Computed values

HSE06 run on sapphire (alumina), complex of C on the O site and N on the O site, charge +1, spin 1, about C1 symmetry, nucleus: Al with 5 O at 1.85 to 2.02 Å and 1 N at 2.05 Å, 2.71 Å from the atom with the most spin (remark: the ground state is unsure; the isotropic part lacks core polarization) finished: isotropic hyperfine parameter a for ²⁷Al = 25.2 MHz, ²⁷Al dipolar hyperfine coupling b (A_∥ = a_iso + 2b) = 2.45 MHz
r2SCAN on HSE06 geometries run on wurtzite aluminum nitride, C interstitial, charge 0, spin 1, about Cs symmetry, nucleus: Al with 3 N at 1.86 to 1.87 Å and 1 C at 1.91 Å, 1.91 Å from the atom with the most spin, mean of 2 alike (remark: the ground state is unsure; the isotropic part lacks core polarization) finished: isotropic hyperfine parameter a for ²⁷Al = 77.2 MHz, ²⁷Al dipolar hyperfine coupling b (A_∥ = a_iso + 2b) = 7.83 MHz